HSE06 on r²SCAN geometries gives an H atom (neighbours Ga at 1.53 Å (which has 3 O); nearest O at 2.16 and 2.76 Å) at an O vacancy with one H 3.9 Å away (charge -1; as H on metal; the missing O was bonded to 3 Ga; the metals nearest to the vacant site are Ga at 1.3 Å, Ga at 1.5 Å, Zn at 1.8 Å, Zn at 3.2 Å and Zn at 3.3 Å) in amorphous Ga-Zn oxide (Ga:Zn = 1:1) (remark: such values missed their lab check, which had only other elements; a learned potential made the glass; metals trap two of the electrons) a ²H C_Q of 0.079 MHz and an electric field gradient asymmetry parameter of 0.03.
DFT (r2SCAN) predicts that an H atom (of a hydroxyl; nearest O at 0.974 and 2.43 Å; its O has Ga at 1.92 Å (which has 4 O), In at 2.17 Å (5 O)) at interstitial H (charge -1; as a hydroxyl; nearest metals Ga at 2.4 Å, In at 2.7 Å, In at 2.8 Å, Ga at 3.0 Å and Ga at 3.1 Å) in amorphous In-Ga oxide (In:Ga = 1:1) (remark: such values missed their lab check, which had only other elements; a learned potential made the glass; it may ionize in a larger cell; metals trap two of the electrons, and in HSE06 such forms are almost never as stable as charge +1) has a ²H C_Q of 0.277 MHz and an electric field gradient asymmetry parameter of 0.07.
DFT (r2SCAN) gives an H atom (neighbours Zn at 1.64 Å (which has 3 O), In at 1.85 Å (5 O); nearest O at 2.36 and 2.66 Å) at an O vacancy with one H 4.0 Å away (charge -1; as H on metal; the missing O was bonded to 2 In and 2 Zn; the metals nearest to the vacant site are Ga at 1.6 Å, In at 1.6 Å, Zn at 2.1 Å, Ga at 3.2 Å and Zn at 3.4 Å) in amorphous In-Ga-Zn oxide (In:Ga:Zn = 3:1:1) (remark: such values missed their lab check, which had only other elements; a learned potential made the glass; it may ionize in a larger cell; metals trap two of the electrons, and in HSE06 such forms are almost never as stable as charge +1) a ²H C_Q of 0.089 MHz and an electric field gradient asymmetry parameter of 0.03.
DFT (r2SCAN) gives an H atom (of a hydroxyl; nearest O at 0.974 and 1.99 Å; its O has Ga at 2.00 Å (which has 5 O), Zn at 2.04 Å (4 O), In at 2.35 Å (6 O)) at interstitial H (charge +1; as a hydroxyl; nearest metals Ga at 2.4 Å, In at 2.5 Å, Zn at 2.6 Å, Zn at 2.7 Å and In at 3.2 Å) in non-crystalline In–Ga–Zn oxide with [In]:[Ga]:[Zn] = 2:1:3 (remark: such values missed their lab check, which had only other elements; a learned potential made the glass; includes a lasting rearrangement of the glass) a ²H C_Q of 0.272 MHz and an electric field gradient asymmetry parameter of 0.04.